First-principles data

1. TiTaN2 [I4_1/amd], Mn(N), ordered alloy: r²SCAN (remark: not checked against measurements) heat of solution of manganese (references: bulk Mn, N2) 6.38 eV
2. ZrSi2 (zirconium disilicide) [Cmcm], Ni(Si), lowest-energy inequivalent site, rich limits bounded by the elemental phases or spontaneous vacancy formation, competing compounds not considered: RPBE on r2SCAN geometries (remark: not checked against measurements) Ni impurity formation energy in the Zr-rich limit, referenced to bulk Ni -0.96 eV, Ni impurity formation energy in the Si-rich limit, referenced to bulk Ni -0.13 eV